crystal; case; functional; remark; d_min(Zr–O) [Å]; length of the longest zirconium–oxygen bond [Å]; length of the Zr-Cl bond to the adsorbed species [Å]
hydroxylated monoclinic ZrO₂ (-111) facet with 4.5 μ-OH groups per nm²; "surface Zr atom (bonded to 6 O, and to Cl of the adsorbate; 1.5 Å below the adsorbate-free surface's top heavy atom; one of 2 alike) beside intact adsorbed AlCl3, adsorbed at an areal density of 0.75/nm²"; r²SCAN+rVV10; a bond of the surface opens; 2.05; 2.27; 2.70